DFT results

Task: estimate the PBEsol result for a (010)-oriented surface of indium(I) iodide (Cmcm, #63) (12.5 Å thick film).
Answer: calculated minimum direct energy gap 1.450 eV

Task: estimate the optB88-vdW result for a nanosheet of HfSSe (C2/m, #12) (thickness 1 layer).
Answer: IP 6.14 eV

Q: What does PET-OMat-S (machine-learned potential) give for a (11-20)-oriented surface of ordered In0.5Ga0.5N (P3m1, #156) (5.0 Å thick film)?
A: The surface energy is 1.32 J/m^2.

Q: What does PBEsol give for NbTaNaKO6 (Pmmm, #47) (remark: doubtful: the cell and its end members may not have kept one structure)?
A: The E_mix (ref. K2TaNbO6 and Na2TaNbO6, both P4/mmm) is 0.905 meV/atom.

Task: estimate the optB88-vdW result for a (0001) surface slab of iron (ca. 10 Å thick, outermost iron exchanged for ruthenium).
Answer: WF 5.47 eV

Task: estimate the r²SCAN result for Cu2Al3 (I4/mmm).
Answer: lattice parameter a 2.737 Å and unit cell dimension c 18.36 Å

Task: estimate the PET-MAD-S 1.6 (machine-learned potential) result for ordered Zr0.2Ti0.8N (Immm, #71).
Answer: ΔHf -1.95 eV atom⁻¹

Q: What does PBE+D3 give for a sheet of In2Ga4SeS5 (remark: doubtful)?
A: The CBM depth below vacuum is 3.90 eV.

Q: What does LDA give for a (10-10) surface slab of PtPd3Te4 (ca. 7 Å thick, outermost tellurium exchanged for selenium)?
A: The DOS within ~0.2 eV of EF is 0.666 states/eV per atom.

Task: estimate the PBEsol result for a (10-10)-oriented surface of wurtzite zinc sulphide (13.1 Å thick film).
Answer: mean nearest-neighbour distance 2.278 Å, vertical distance between the film's topmost and bottommost nuclei 11.27 Å and min. internuclear distance 2.198 Å

Q: What does PBE give for the (11-20) surface of K2PdC2 (P-3m1) (7.8 Å film)?
A: The surface energy is 0.36 J/m^2.

Task: estimate the r²SCAN result for the (11-20) surface of InB3P2Sb2 (R3m) (9.3 Å film).
Answer: surface energy 0.65 J/m^2